YScN2 in I41/amd, (001) surface, 9.3 Å film; TASK; IP 2.82 eV
TaRh in Pmma, (1 0 0) face, 6.8 Å thick layer; r2SCAN; average DOS within approximately ±0.2 eV of the Fermi level 1.178 states/eV per atom
Pt4Au, (101)-cut slab, ≈10-Å-thick layer, film plane {531} in the underlying cubic frame, outermost Pt exchanged for Ni; r2SCAN; magnetic moment per atom 0.31 μ_B/atom
Ba7Sb4O in C2/m, (0 0 1) face, 9.7 Å thick layer; HSE06; calculated bandgap energy 1.57 eV
Hf3PtS8, neutral missing Hf atom (site 1 of 2) in a sheet, calculated in a cell of 36 atoms; HLE16; vacuum work function 7.87 eV
Mg3ScNi4 in P4/mmm; r2SCAN (remark: doubtful: the average over energy may be far from the value at the Fermi level itself, and can even change the other way); average DOS within approximately ±0.4 eV of the Fermi level 0.520 states/eV per atom
NbPt2 in Immm, (1 0 0) face, 4.2 Å thick layer; HSE03+SOC (remark: doubtful: it includes the strain energy of another functional's geometry); γ_surf 2.46 J/m²
Zr6PtPd in I4/mmm, (1 0 0) face, 11.7 Å thick layer; HSE12s (remark: doubtful: it includes the strain energy of another functional's geometry); γ_surf 1.65 J/m²
Au2AgAlTe4 in I-42m; PBEsol; average DOS within approximately ±0.4 eV of the Fermi level 0.512 states/eV per atom
UNi4Pt in R3m; HSE06 (remark: doubtful: it includes the strain energy of another functional's geometry); ΔH_mix relative to UPt5 (F-43m) and UNi5 (F-43m) 0.900 meV per atom
RbPbSbCl6 in P312, neutral H interstitial, 27-atom cell, from the pure elements; PBEsol+D3(BJ) (remark: doubtful: it includes the strain energy of another functional's geometry); formation enthalpy 1.25 eV
In5P4As in R-3m, (11-20) face, 3.9 Å thick layer; HSE06 (remark: doubtful: it includes the strain energy of another functional's geometry); γ_surf 0.45 J/m²
RbGeF2Cl in P2_1/m, substitutional O on the Cl site, 1/6 substitution; r2SCAN+D3(BJ)-ATM; ΔE_sub 0.41 eV
PdAu3In in Cmcm; PBEsol; average DOS within approximately ±0.2 eV of the Fermi level 0.323 states/eV per atom; Hill-averaged shear modulus GH 34.10 GPa; Young's modulus E in the Hill approximation 95.40 GPa; VRH Poisson's ratio 0.399; longitudinal sound velocity vl (polycrystalline) 3.577 km/s; vt (polycrystal) 1.468 km/s
SrTiO3 in R-3, (10-11) surface, 8.9 Å film; PBEsol; calculated Eg (direct) 3.631 eV [experiment: bulk SrTiO3 (Pm-3m): smallest direct gap = 3.74 eV (photoelectrolysis quantum efficiency)]
Rh2Co3 in I4/mmm, (1 0 1) face, 7.7 Å thick layer; r2SCAN; magnetic moment per atom 1.50 μ_B/atom
BaPd2Al9 in P6/mmm; TM; average DOS within approximately ±0.4 eV of the Fermi level 0.355 states/eV per atom
Zn4S2SeTe in Pmm2, neutral missing Se atom, calculated in a cell of 32 atoms; LDA; calculated maximum bandgap in the neighbourhood of the Fermi energy 1.320 eV; calculated gap between the highest occupied and lowest unoccupied levels 1.320 eV
Ag2GeS2Te in Imm2, (1 0 0) face, 4.1 Å thick layer; r2SCAN; electron affinity χ 3.78 eV
PdCuIn4 in I422, neutral missing Cu atom, calculated in a cell of 24 atoms; PBEsol; average DOS within approximately ±0.4 eV of the Fermi level 0.409 states/eV per atom
RuRhAl12 in Amm2; r2SCAN+SOC; average DOS within approximately ±0.4 eV of the Fermi level 0.290 states/eV per atom
HfCoSi in Pnma, Nb substituting for Hf, 1 in 8; r2SCAN; length of lattice vector a 6.335 Å; cell length b 3.786 Å; c-axis length 7.042 Å; average distance from the dopant site to its 16 nearest neighbors 2.936 Å; atomic volume change ΔΩ/Ω0 -0.982 %
Mg3Y3Au2Ga in P-62m; HSE06 (remark: doubtful: it includes the strain energy of another functional's geometry); heat of formation -0.65 eV/atom
TiVO4 in I4_1md, substitutional As on the O site (next to 1 Ti and 2 V), 1/24 substitution; r2SCAN; length of lattice vector a 6.500 Å; c-axis length 6.092 Å; average distance from the dopant site to its 3 nearest neighbors 1.984 Å; atomic volume change ΔΩ/Ω0 5.825 %